Calculated properties

When a surface Ru atom (bonded to H and 9 Ru; level with the adsorbate-free surface's top heavy atom; one of 4 alike) beside reacted SiH2Cl2 (split into Cl2Si (on Ru) and 2 × H (on Ru)) on adsorbate-free Ru(0001) (coverage 0.99 per nm²) is calculated with r2SCAN on r2SCAN+rVV10 geometries (remark: other products may be lower), the Bader charge of Ru (ground state) is 0.02 e and the Bader charge of Ru (with the core hole, counting its charge) is -0.26 e. We ran HSE06 hybrid DFT on the complex formed by nitrogen incorporated on the oxygen sublattice and phosphorus incorporated on the silicon sublattice (N_O–P_Si) in α-quartz SiO2 (#154) (charge -1, spin 1/2, about C1 symmetry) (remark: this charge is never the stable one) and found that its net spin on all the N atoms is 0.05 electrons, its net spin on all the O atoms is 0.45 electrons, its net spin on all the P atoms is 0.49 electrons and its net spin on all the Si atoms is 0.02 electrons. When iron incorporated on the boron sublattice (Fe_B) in BN (#216) (charge +1, no free-carrier scattering, 1e20 defects/cm³) is calculated with HSE06 (partly with r2SCAN force constants) + T-matrix and Boltzmann transport (remark: the same calculation in r2SCAN missed its lab check on dopants that give free carriers; the defect's scattering is probably a little low; from a small supercell, whose images affect the defect strongly), the mean phonon-defect scattering rate from the force-constant change alone (3 THz) is 0.071 ns⁻¹, the mean phonon-defect scattering rate from the force-constant change alone (4 THz) is 0.24 ns⁻¹, the mean phonon-defect scattering rate from the force-constant change alone (6 THz) is 1.4 ns⁻¹, the mean phonon-defect scattering rate from the force-constant change alone (8 THz) is 5.4 ns⁻¹, the mean phonon-defect scattering rate from the force-constant change alone (12 THz) is 70 ns⁻¹ and the mean phonon-defect scattering rate from the force-constant change alone (16 THz) is 110 ns⁻¹. When Co replacing Cu at the peak of the γ-surface path for a 1/2[1-10] displacement on (110) in Cu (#225) is calculated with r2SCAN meta-GGA, the magnetic moment of Co (on the site nearest the fault plane) is 1.84 μB and the magnetic moment of Co (far from the fault) is 1.83 μB.